{"formula": "β-Ga₂O₃:Lu (C2/m) with [Lu] = 3.2×10²¹ cm⁻³ (8.33% of the Ga sites)", "case": "dopants: neutral and periodic, site neighbors: 6 O, lattice: undoped r2SCAN, SOC: off", "xc": "LAK on r²SCAN geometries", "remark": "not checked against measurements", "dopant scattering potential for electrons (rms matrix element times cell volume, between states 0.87 Å⁻¹ apart and 1.74 eV from the band edge) [eV Å³]": 24}
{"formula": "otherwise H-terminated 4H-SiC(0001) with bilayer steps", "case": "reaction SiCl3CH3(g) → SiCl2CH3* + Cl* (dissociative adsorption) at two neighbouring atoms of a step's edge (bare C and bare C), 2.62 nm² supercell", "xc": "RPBE//r²SCAN+rVV10", "remark": "r2SCAN+rVV10 missed its lab check on barriers; a spin crossing wasn't calculated; the saddle may be that of another motion", "activation barrier (from the adsorbed state) [eV]": 1.77, "transition-state energy (relative to the separated reactants) [eV]": 2.01, "reverse barrier [eV]": 1.66, "overall barrier (largest rise from any state to a later one) [eV]": 2.01}
{"formula": "SiCl₃OCH(CH₂N(CH₃)₂)(CH₃) on Si-terminated NiSi₂(111)", "xc": "detailed balance with unit sticking on r²SCAN+rVV10//rev-vdW-DF2", "remark": "the same calculation in rev-vdW-DF2 missed its lab check on binding energies", "log10 of the desorption rate constant in s⁻¹ (200 °C)": 6.1, "log10 of the desorption rate constant in s⁻¹ (300 °C)": 8.3, "log10 of the desorption rate constant in s⁻¹ (400 °C)": 9.8}
{"formula": "antiparallel bilayer of MoS2 midway between AbA BaB and AbA CbC stacking", "case": "stacking written from the bottom layer up, anion sites capitalized", "xc": "DFT (LDA)", "remark": "not checked against measurements", "energy relative to AbA BaB stacking [meV per unit cell]": 27.38, "interlayer spacing between the facing atomic planes [Å]": 3.084}
{"formula": "gaseous NCl2⁺", "case": "singlet, cation of: nitrogen dichloride", "xc": "ωB97X-D3(BJ)", "N-Cl distance (center to ligand) [Å]": 1.591, "Cl-N-Cl angle [degrees]": 117}
{"formula": "SiCl⁻ formation by electron attachment to gas-phase SiOCl with loss of a neutral oxygen atom", "xc": "CCSD(T)//ωB97X-D3(BJ)", "remark": "not checked against measurements", "thermochemical threshold energy at 0 K [eV]": 4.34}
{"formula": "rutile TiO₂ supercell (8 formula units) containing 1 oxygen vacancy and 1 Mg substituting for Ti", "case": "single-domain (101) thin film coherent with RuO₂, at 0 K and constant strain, energetically preferred among sampled configurations, P1 structure, axes of the rutile parent cell", "xc": "DFT-PBEsol", "remark": "the same calculation in r2SCAN+rVV10 missed its lab check; for one orientation of the dopants; the cell is polar, so this may be a frozen ferroelectric's response; undoped rutile TiO2 comes out much too soft", "mean static permittivity": 77.8, "static permittivity normal to the film": 91.6, "static permittivity along a": 66.1, "static permittivity along b": 62.4, "static permittivity along c": 105}
{"formula": "monoclinic ZrO₂", "sg": "P2₁/c, #14", "case": "osmium-on-zirconium substitution (Os_Zr), total magnetic moment 1 μB for q = -3 and 0 μB for q = -4, metastable configuration at q = -4", "xc": "DD-r²SCAN", "remark": "one charge is never the lowest (negative U); it has rearranged away from the named sites", "transition level above valence band (-3/-4) [eV]": 5.66, "transition level below conduction band (-3/-4) [eV]": 0.35}
{"formula": "polar o-ZrO₂ co-doped on the cation sublattice with Sr (6.25%) and Mo (6.25%)", "case": "unstressed, disorder represented by a single Zr₂₈Sr₂Mo₂O₆₄ quasirandom cell", "xc": "r²SCAN+rVV10", "density [g/cm³]": 5.941, "effective polar phonon frequency [cm-1]": 268}
{"formula": "wurtzite Al₀.₇₅Sc₀.₂₅N(0001) film sandwiched between Si-terminated CoSi₂(111) electrodes under short-circuit conditions", "case": "8 cation planes thick, ordered alloy with zigzag chains of the rarer cation, fluorite-type CoSi2 strained to fit the film, abrupt single-domain model, at the interface that the polarization points toward", "xc": "r²SCAN+rVV10", "remark": "not checked against measurements; an electrode reconstructed", "areal density of contacts from the film's Al to the electrode's Co [per nm²]": 2.8, "shortest length of contacts from the film's Al to the electrode's Co [Å]": 2.96, "mean length of contacts from the film's Al to the electrode's Co [Å]": 2.96, "areal density of contacts from the film's Sc to the electrode's Co [per nm²]": 8.4, "shortest length of contacts from the film's Sc to the electrode's Co [Å]": 3.21, "mean length of contacts from the film's Sc to the electrode's Co [Å]": 3.27}
{"formula": "isolated Co adatom on Ta(110) with 25% In in the top layer", "xc": "r²SCAN+rVV10", "remark": "not checked against measurements; functionals disagree on its spin; the added element's arrangement is assumed", "hopping diffusion barrier in the easiest direction [eV]": 1.010, "barrier for exchange with a surface atom [eV]": 0.907}
{"formula": "tetragonal (P42/nmc) ZrO₂ co-doped with 6.25 at.% La and 3.12 at.% Mo (cation basis)", "case": "unstressed, disorder represented by a single Zr₂₉La₂MoO₆₄ quasirandom cell", "xc": "DFT-PBEsol", "remark": "the same calculation in r2SCAN+rVV10 missed its lab check", "mean static permittivity (at fixed strain)": 44.2, "lowest principal static permittivity (at fixed strain)": 23.2, "middle principal static permittivity (at fixed strain)": 54.1, "highest principal static permittivity (at fixed strain)": 55.2}